First-principles data

optB88-vdW predicts that Cu₄InNb [No. 216] (remark: doubtful: a missing or small moment may come from starting with too little spin, or none) has a mean atomic volume of 14 Å^3/atom.
SG4 gives Hf₂Sn [No. 65] a mean atomic volume of 21 Å^3/atom.
DFT (LDA) gives HgMg₂S₅Zn₂ [No. 119] (at 1.5 GPa) a mean atomic volume of 21 Å^3/atom.
DFT-r2SCAN gives BiPTl₂ [No. 122] a mean atomic volume of 34 Å^3/atom.
AM05 gives Z-phase CrNTa a mean atomic volume of 11 Å^3/atom.
HSE12s predicts that Ru₁₀TaTi [No. 44] has a mean atomic volume of 14 Å^3/atom.
BLYP gives Cu3Au-type Cu₃Pt a mean atomic volume of 14 Å^3/atom.
DFT-r2SCAN predicts that Bi₃O₁₂Sb₃W [No. 146] has a mean atomic volume of 16 Å^3/atom.